Q: What does PET-MAD-S 1.6 (machine-learned potential) give for fluorite-type NiSi2?
A: The VRH shear modulus G is 85.67 GPa, the Young's modulus (Voigt–Reuss–Hill average) is 219.5 GPa, the C11 is 262.4 GPa, the C12 is 119.2 GPa, the C44 is 96.59 GPa and the Poisson's ratio (Hill) is 0.281.